Within HSE06, Ga3Al2P2Sb3 (space group I-4m2) is found to have a calculated band gap E_g of 0.96 eV. Co₂SnSeS₂ (space group #12) was studied in PBEsol, where its θ_D from elastic constants equals 342.0 K. RbPH (space group #1) was studied in PBEsol, where its heat of formation equals -0.31 eV/atom. Bi2TeO6 (space group Cmce) (-1% uniaxial strain along [010]) was studied in r2SCAN, where its calculated band gap E_g equals 1.98 eV. Within r2SCAN0, Sn2BiSbS5 (space group Cmc21) (on the lattice of Sn2BiSbSe5) is found to have a calculated band gap E_g of 1.56 eV. Within r2SCAN+D3(BJ), 6R-tantalum disulphide (space group #160) (-3% equibiaxial strain in (0001)) is found to have an electronic DOS in a window of about ±0.2 eV centered on the Fermi energy of 0.521 states/eV per atom, a strain energy E_s of 29.79 meV per atom and an avg. in-plane stress (+ = tension) of -8.584 GPa. Fe₇Ti₆ (space group #166) was studied in r2SCAN (remark: doubtful), where its net spin moment equals 0.70 Bohr magnetons per atom. Within HISS+SOC, Y2OsPt3Si4 (space group P-4m2) (-2.4% biaxial strain in the (001) plane) is found to have an electronic DOS in a window of about ±0.2 eV centered on the Fermi energy of 0.248 states/eV per atom. ZrHf₂GeSe₈ (space group #65) was studied in LDA, where its electronic DOS in a window of about ±0.4 eV centered on the Fermi energy equals 0.446 states/eV per atom. Within LDA, NbTaTe (space group #99) is found to have an electronic DOS in a window of about ±0.2 eV centered on the Fermi energy of 0.764 states/eV per atom. Within HSE06, PtSnNbS₆ (space group #156) (sheared by +3.38% between the [11̄00] and [112̄0] axes) is found to have a calculated band gap E_g of 0.00 eV. Within r2SCAN, Pb₂Sr₃Ba₃SbGe₃ (space group #5) (+1% equibiaxial strain in (010)) is found to have an electronic DOS in a window of about ±0.4 eV centered on the Fermi energy of 0.499 states/eV per atom, a strain energy E_s of 1.588 meV per atom and an avg. in-plane stress (+ = tension) of 0.689 GPa. In₅NiY (space group #123) was studied in WC, where its electronic DOS in a window of about ±0.2 eV centered on the Fermi energy equals 0.464 states/eV per atom. LaRhGa4Si2 (space group P4/mmm) (on the lattice of LaRhAl4Si2) was studied in PBEsol, where its electronic DOS in a window of about ±0.2 eV centered on the Fermi energy equals 0.308 states/eV per atom, its arithmetic mean of the Voigt and Reuss shear moduli equals 35.17 GPa, its polycrystalline Young's modulus (Hill) equals 94.74 GPa, its elastic constant C11 equals 145.8 GPa, its elastic constant C12 equals 87.98 GPa and its elastic constant C13 equals 78.87 GPa. C₄H₁₀N₂O₄ (space group #14) was studied in r2SCAN+D3(BJ) (remark: doubtful), where its direction-averaged hole mass m_h (harmonic mean) equals 3.138 m₀. NiMo₂W₂ (space group #1) (-1.5% equibiaxial strain in (001)) was studied in PET-OMat-S (machine-learned potential), where its strain energy E_s equals 4.615 meV per atom and its avg. in-plane stress (+ = tension) equals -3.297 GPa.